Q: What does r2SCAN meta-GGA give for an In atom (bonded to 5 O at 2.07 to 2.15 Å) (the higher in coupling of 2 such) in non-crystalline In-Zn oxide of metal composition In:Zn = 5:1 (melt-quench model no. 4, without defects) (remark: such values missed their lab check, which had only other elements; a learned potential made the glass)?
A: The quadrupole coupling C_Q of ¹¹⁵In is 220 MHz and the field-gradient asymmetry η is 0.34.

Q: What does DFT (PBEsol) give for a single adatom of W on Ru(0001) with one quarter of its top-layer sites taken by Ir (remark: the same calculation in r2SCAN+rVV10 missed its lab check on metal adatoms; the added element's arrangement is assumed)?
A: The adsorption energy from the free atom (negative if bound) is -7.550 eV.

Q: What does HSE06 hybrid DFT give for an O-vacancy–H complex near the interface of SiO₂ on the basal polar faces of 4H-SiC (depth 5.0 Å from interface 1 into amorphous SiO₂, 4H-SiC Si face (0001)) (remark: one site in one model; shallow levels aren't counted)?
A: The stable charge with the Fermi level at the VBM of 4H-SiC is 1 e and the stable charge with the Fermi level at the CBM of 4H-SiC is 0.00 e.

Q: What does r2SCAN+rVV10 give for the reaction MoOCl4 → MoOCl3* + Cl* (dissociative adsorption) on bare Al(111) (1.10 nm² cell) (remark: this method missed its lab check on barriers; a lower path may exist; a structure isn't fully relaxed; the saddle may be that of another motion)?
A: The activation barrier (from the adsorbed state) is 0.04 eV, the transition-state energy (relative to the separated reactants) is -3.30 eV and the reverse barrier is 0.22 eV.